DFT results

Formula; Symmetry; Case; Theory; Remark; Result
pristine am-InGaZnO4 surface; -; "surface O atom (bonded to Ga and In, and to Si of the adsorbate; 0.1 Å below the adsorbate-free surface's top heavy atom) beside intact adsorbed Si2Cl6, coverage 0.86 per nm²"; HSE06 ΔSCF on r2SCAN+rVV10 geometries; "its lab check passed, but had no case like this; one small patch, and a learned potential made the glass; at best metastable, as a reacted form is lower"; "EB(O 1s) (adsorbate-free surface E_vac = 0, calibrated to one experimental line) 537.75 eV; binding energy offset of the oxygen 1s photoemission peak from the substrate's own peak 1.71 eV"
amorphous oxide with a metal composition of In:Ga:Zn = 2:2:1; -; "Ga atom (bonded to 4 O; 3.71 Å from the defect) (the lower in coupling of 2 such) at interstitial H (charge -1; as H on metal; nearest metals In at 1.9 Å, In at 1.9 Å, Zn at 3.0 Å, Ga at 3.3 Å and In at 3.4 Å)"; r2SCAN; "such values missed their lab check; a learned potential made the glass; usually not the lowest form at this charge"; "C_Q(⁷¹Ga) -17.9 MHz; electric field gradient asymmetry parameter 0.56"
Al3Pd2Ca; P6/mmm; r2SCAN structure; r2SCAN + Boltzmann transport with a constant mean free path; "this method missed its lab check; a component's sign depends on the scattering that is assumed; the bands' parts of the mean Hall coefficient nearly cancel, so unequal scattering could change even its sign"; "low-field Hall coefficient R0 for H ∥ a at T = 295 K 1.37 ×10⁻¹⁰ m³/C; ordinary weak-field Hall coefficient at 295 K with the field along the c axis (negative for electron-like carriers) -5.57 ×10⁻¹⁰ m³/C; orientationally averaged weak-field ordinary Hall coefficient at 295 K -0.942 ×10⁻¹⁰ m³/C"
SiO2 layer on the (110) surface of silicon; -; "Si atom (bonded to 3 O at 1.61 to 1.64 Å and 1 Si at 2.38 Å; 1.1 Å from the defect's centre; 4.1 Å into the amorphous SiO2 from the interface) at an O vacancy (charge 0; 4.7 Å into the amorphous SiO2 from the interface) in a stack"; HSE06 ΔSCF; "atoms' shifts narrowly missed their lab check; one small model of the interface; the frozen core made Si's shifts 12% too large in test molecules; includes this model's interface dipole"; ΔEB(Si 2p) referenced to the mean EB inside the Si without the defect 3.06 eV
[Cu(C3H4N2)2]⁺(aq); -; "linear, singlet, ligand bound by 2 ring N, protonated at ring N ×2; ligand, in any protonation state: imidazole"; ωB97M-V/SMD//B3LYP-D4 with no outer waters; -; "Cu IAO atomic charge 0.68 e; mean intrinsic atomic orbital charge per imidazole ligand 0.16 e; IAO charge on the most positive H 0.377 e"
gas-phase dissociative electron attachment e⁻ + WF5(NEtMe) → WF5⁻ + NEtMe; -; -; ωB97M-V//ωB97X-D3(BJ); not checked against measurements; thermochemical threshold Eth(0 K) 0.60 eV
HF adsorbed on fluorinated monoclinic HfO2(-111), with 18.3 F per nm²; -; coverage 0.76 per nm², intact; RPA+rSE@PBEsol//r2SCAN+rVV10; "not checked against measurements; the surface is metastable, as it has a lower form; a bond of the surface opens"; adsorbate binding energy Eb (more negative = stronger binding) -0.74 eV
gas-phase reaction BCl2(hmds) → BCl2 + hmds; -; hmds: bis(trimethylsilyl)amido; r2SCAN-D4//PBE0-D3(BJ); not checked against measurements; ΔH_diss(298 K) of the bond 507.3 kJ/mol
Zr→Al substitution (Zr in place of Al) at the Σ3 (112)[1-10] symmetric tilt GB in CsCl-structure NiAl; -; substituting for Al 3.6 Å from the boundary plane, one solute atom per 0.80 nm²; r2SCAN; not checked against measurements; solute segregation energy, referenced to a substitutional site in bulk NiAl (negative values favour segregation) 0.05 eV
polar orthorhombic (Pca21) HfO2 with 12.5% Ce on the cation sites, the dopants filling adjacent cation planes in turn, normal to the a axis; -; stress-free, Hf28Ce4O64 cell; r2SCAN; -; "lattice parameter a 5.293 Å; b 5.086 Å; unit-cell parameter c 5.110 Å"
aqueous equilibrium [MoO3Cl]⁻ + Cl⁻ + H2O + H⁺ ⇌ [MoO2Cl2(OH)(H2O)]⁻; -; -; r2SCAN-D4/SMD//B3LYP-D4 with no outer waters and a literature proton hydration energy; not checked against measurements, and ωB97M-V/SMD's mean absolute error on binding constants is 8.1 log units; common logarithm of the reaction equilibrium constant at 25 °C 2.0
the gas-phase ion-pair formation e⁻ + Mo(NtBu)Me → MoMe⁻ + NtBu⁺ (rearranged) + e⁻; -; -; ωB97M-V//ωB97X-D3(BJ); not checked against measurements; thermochemical threshold Eth(0 K) 9.54 eV
Si28B6P4O75 model of BPSG with three B and two P for every 14 Si; -; reaction B-O + NH3 → B-NH2 + H-O of one molecule with one B-O bond, at one 1.35 Å bond picked as typical, with the attacked B bonded to 3 O, and the leaving O to 1 B and 1 Si at an angle of 149° to the bond; rev-vdW-DF2 on r2SCAN+rVV10 geometries; "barely checked against measurements; the glass is a bond-switching model; other bonds change too; probably about 0.2 eV too low, to judge by coupled cluster on molecules; includes the molecule's move from another atom, where it may react more easily"; E_act with respect to the molecule's most favorable state next to the bond 1.75 eV
amorphous SiO2 surface bearing 4.1 OH groups per nm²; -; "reaction [C6H5O3P]H* + MoCl5 → [C6H5O3P]MoCl4* + HCl at a full inhibitor layer of phenylphosphonic acid (bound by PhPO3H2 + OH* → PC6H6O3* + H2O; 3.4 per nm²), less one molecule per cell,, 1.45 nm² cell, gas at 10 Pa"; transition-state theory on r2SCAN+rVV10; "not checked against measurements; a chelated product may be lower; from a constrained structure, not a true saddle; one patch of a glass that a learned potential made; the products lie above the transition state; the slab has a lower form; with estimated vibrations"; "log₁₀ of the net reaction rate per surface site (s⁻¹) at 250 °C, side reactions ignored -5.8; log₁₀ of the net reaction rate per surface site (s⁻¹) at 400 °C, side reactions ignored -1.2; log₁₀ of the net reaction rate per surface site (s⁻¹) at 550 °C, side reactions ignored -0.3"
SiCl3I_ads → SiCl2I_ads + Cl_ads on silicon-terminated CoSi2(111); -; -; optB88-vdW//rev-vdW-DF2; the same calculation in rev-vdW-DF2 missed its lab check; "forward activation barrier from the adsorbed reactant 1.14 eV; transition-state energy referenced to the vapour-phase reactant 0.53 eV"
indium antimonide-I; -; arsenic dopant on an indium site (As_In); r2SCAN+rVV10; -; number of unpaired spins in charge state 0 0.0
one Rh atom on a substrate-free 1T-PtSe2 single layer with an isolated Se vacancy in the upper atomic plane of Se; -; where it lands from below; r2SCAN+rVV10; this method missed its lab check; z (mid-plane of the sheet = 0) -2.47 Å
(2×1)-reconstructed Ge(100) surface with each dimer atom capped by a single H; -; band of the Ge-Cl stretch of Cl bonded to Ge (one mode per cell) at the reacting site after the step Ge-H* + HfCl4 → Ge-Cl* + HfHCl3, 1.3 nm² cell; r2SCAN+rVV10; "not checked against measurements; this method's intensities are noisy on Si and Ge, and weak ones by twofold or more; the product may have lower forms"; infrared band strength per cell for out-of-plane polarisation 18 km/mol
gaseous Ti(NMe2)2(OH); -; name: bis(dimethylamido)(hydroxo)titanium; binary-encounter-Bethe (BEB) theory on Hartree-Fock orbitals with an ωB97M-V threshold; "not checked against measurements; Hartree-Fock's electronic state may differ from DFT's"; "total electron-impact ionization cross section at 8 eV 0.277 Å²; total electron-impact ionization cross section at 10 eV 0.747 Å²; total electron-impact ionization cross section at 12 eV 1.49 Å²; total electron-impact ionization cross section at 15 eV 3.18 Å²; total electron-impact ionization cross section at 20 eV 7.39 Å²; total electron-impact ionization cross section at 30 eV 13.9 Å²"
β-Si3N4(0001) with 6.0 NH2 and 6.0 NH per nm²; -; etch step (*N)2(*NH)Si(NH2) + H2O(g) → (*N)2(*NH)Si(OH) + NH3(g) (H2O replacing NH2), 1.50 nm² cell; ωB97M-V//r2SCAN+rVV10 with a CCSD(T) cluster correction; r2SCAN+rVV10 missed its lab check on barriers; "Ea from the adsorbed state 1.71 eV; transition state energy with respect to the separated reactants 1.32 eV; barrier for the reverse step, starting from the adsorbed products 2.24 eV"
gaseous NbF5(OH2); -; name: aquapentafluoroniobium; B2GP-PLYP-D3(BJ)//ωB97X-D3(BJ); "not checked against measurements; an electronic state is unsure"; vertical ionisation energy (VIE) 14.41 eV
bare Cu(111); -; "reaction Et2S → C4H9S* + H* (by C-H scission; Et2S = diethyl sulfide), 0.88 nm² cell, gas at 10 Pa"; transition-state theory on r2SCAN+rVV10; "this method missed its lab check on sticking probabilities; assumes that the H is carried off"; "log₁₀ of the net reaction rate per surface site (s⁻¹) at 150 °C, side reactions ignored -1.6; log₁₀ of the net reaction rate per surface site (s⁻¹) at 250 °C, side reactions ignored 0.2; log₁₀ of the net reaction rate per surface site (s⁻¹) at 350 °C, side reactions ignored 0.3; log₁₀ of the net reaction rate per surface site (s⁻¹) at 450 °C, side reactions ignored 0.4"
MoHI3 adsorbed on Mo(110); -; -; rev-vdW-DF2; "this method missed its lab check; some starts fell apart, so it may be short-lived"; formation energy relative to Mo(s), HI(g) and H2(g) -6.89 eV
decomposition of surface-bound CH3CHNHCH3 to surface-bound CH3CNHCH3 and hydrogen adatom on Ru(0001); -; -; rev-vdW-DF2; this method missed its lab check; forward activation barrier from the adsorbed reactant 0.30 eV
calcium-doped HfO2, antipolar orthorhombic phase (Pbca), 3.12% of cation sites doped, 1.56% of oxygen sites vacant as compensation; -; clamped to the polar phase's (111) plane at 0% biaxial strain, in its own lowest orientation, one quasi-random Hf31CaO63 cell; HSE06 on r2SCAN+rVV10 geometries; not checked against measurements; theoretical band gap (counting any defect levels) 5.5 eV
one W atom on free-standing pristine monolayer 1H-WSe2, at 2% biaxial tension; -; where it lands; r2SCAN+rVV10; this method missed its lab check; normal distance to the central plane of the 2D layer 3.17 Å
the reaction TiCp2* → Ti(cyclo[CCHCHCHCH])(Cp)* + H* on Al-terminated Al3Ti(110); -; -; harmonic transition-state theory on r2SCAN+rVV10//rev-vdW-DF2; "the same calculation in rev-vdW-DF2 missed its lab check on barriers; the barrier may be too low, as DFT didn't follow the whole path"; 300 °C reverse rate constant per site at unit coverages, log10(k/s⁻¹) 2.9
V_O near the a-HfO2/a-InGa3Zn2O8 interface; -; 0.7 Å into the amorphous InGa3Zn2O8 from interface 1, total charge +2, reaction: H in the O vacancy + H on a nearby anion → the vacancy + H2; HSE06; "one path at one site in one model; the H2 is bound to the site; the reactants have a lower arrangement; not checked against measurements"; ETS − EIS 1.12 eV
4H-SiC; P63mc; Cu on Si's site, 4H polytype, charge -1, spin 1, on the hexagonal site of Si, about C3v symmetry, nucleus: Si with 4 C at 1.84 to 1.90 Å, 3.14 Å from the atom with the most spin, mean of 3 alike; r2SCAN on HSE06 geometries; not fully relaxed; ∫(ρ↑ − ρ↓) dV over the atom's Voronoi cell 0.001 electrons
diamond cubic silicon; Fd-3m; carbon in an interstitial position neighboring substitutional boron (C_i–B_Si), in its lowest form at each charge; DD-r2SCAN; -; "lowest principal value of the force dipole tensor at defect charge q = 0 (positive when it dilates the crystal) -8.0 eV; intermediate eigenvalue of the elastic dipole tensor in charge state 0 (positive for lattice expansion) -3.2 eV; largest eigenvalue of the defect force-dipole tensor at charge 0 (positive when the defect expands the lattice) 7.5 eV"
a-SiCN:H with 39 at.% H (modeled as Si36N22C28H54); -; reaction Si-CH3 + HF → Si-F + CH4 of one molecule with one Si-CH3 bond, at one 1.87 Å bond picked as typical, with the attacked Si bonded to 2 N and 2 C, and the leaving C to 3 H and 1 Si at angles of 107°, 111° and 115° to the bond; transition-state theory on r2SCAN+rVV10; "not checked against measurements; the glass is a bond-switching model; no tunnelling or back reaction"; "log10 of the pre-exponential factor in s⁻¹ at 25 °C, including the zero-point contribution 14.4; decadic logarithm of the rate coefficient in s⁻¹ for a molecule in the site neighbouring the bond at 400 °C 4.5; common logarithm of the rate per bond in s⁻¹ at sorption equilibrium with 1 bar of gas at 400 °C -5.2; log10 of the pre-exponential factor in s⁻¹ at 400 °C, including the zero-point contribution 13.6; decadic logarithm of the rate coefficient in s⁻¹ for a molecule in the site neighbouring the bond at 900 °C 8.2; common logarithm of the rate per bond in s⁻¹ at sorption equilibrium with 1 bar of gas at 900 °C -0.4"
gas-phase reaction GaMe2(tBu) → GaHMe2 + Me2C=CH2; -; -; PBE0-D3(BJ); not checked against measurements; "298 K reaction enthalpy 90.2 kJ/mol; reaction entropy at a temperature of 298 K and a pressure of 1 bar 152 J/(mol K)"